DFT results

formula, symmetry, system, theory, remark, density of states within about 0.2 eV of the Fermi energy [states/eV per atom]
yttrium boride (YB₆), Pm-3m, "(111)-oriented surface, 7.1 Å film", DFT-PBE, doubtful, 0.098